YScO3 (yttrium scandate) (space group Imma, no. 74) by PBE (remark: doubtful: it includes the strain energy of another functional's geometry) → enthalpy of formation -3.49 eV/atom